Simulation summary

## diamond cubic Si, Zn at a substitutional site complexed with Zn at a substitutional site (Zn_Si–Zn_Si), charge +1, spin 1/2, about C2h symmetry, nucleus: Si with 4 Si at 2.35 to 2.36 Å, 3.79 Å from the atom with the most spin, mean of 4 alike
HSE06 results
remark: probably depends on the cell's size; sensitive to the k-mesh; the isotropic part lacks core polarization
isotropic hyperfine constant a(²⁹Si): -3.46 MHz
anisotropic ²⁹Si hyperfine constant b (A∥ = a + 2b): -2.90 MHz

## 4H-SiC (space group P63mc), Mg on Si's site next to interstitial H, 4H polytype, charge 0, spin 1/2, on the quasi-cubic site of Si, about C1 symmetry, nucleus: Si with 4 C at 1.85 to 1.89 Å, 1.85 Å from the atom with the most spin, the lower in isotropic coupling's size of 2 such
PBEsol on HSE06 geometries results
remark: the isotropic part lacks core polarization
isotropic hyperfine constant a(²⁹Si): 14.6 MHz
anisotropic ²⁹Si hyperfine constant b (A∥ = a + 2b): 0.12 MHz

## β-Si3N4 (space group P63/m), Mg on Si's site, charge -1, spin 1/2, about Cs symmetry, nucleus: Si with 4 N at 1.64 to 1.77 Å, 3.52 Å from the atom with the most spin, mean of 2 alike
HSE06 results
remark: the isotropic part lacks core polarization
isotropic hyperfine constant a(²⁹Si): 3.36 MHz
anisotropic ²⁹Si hyperfine constant b (A∥ = a + 2b): -0.39 MHz

## alpha-quartz SiO2 (space group P3221, trigonal), C at the Si position complexed with an O vacancy defect (C_Si–Vac_O), charge +1, spin 1/2, about C1 symmetry, nucleus: Si with 3 O at 1.62 Å, with the most spin
HSE06 results
remark: this charge is never the stable one; the isotropic part lacks core polarization
isotropic hyperfine constant a(²⁹Si): -1088 MHz
anisotropic ²⁹Si hyperfine constant b (A∥ = a + 2b): -56.3 MHz

## zinc-blende SiGe (space group F-43m, cubic), P at the Si position complexed with a Si vacancy defect (P_Si–Vac_Si), an ordered alloy, charge 0, spin 1/2, about C1 symmetry, nucleus: Si with 4 Ge at 2.40 to 2.41 Å, 2.41 Å from the atom with the most spin
DD-PBE0 on HSE06 geometries results
remark: the ground state is unsure; the isotropic part lacks core polarization
isotropic hyperfine constant a(²⁹Si): -15.3 MHz
anisotropic ²⁹Si hyperfine constant b (A∥ = a + 2b): -4.36 MHz